SiO$_2$ [P6$_2$22, #180]
functional: PBE+D3(BJ)
remark: doubtful: it includes the strain energy of another functional's geometry
E − E(P6322): -12.17 meV/atom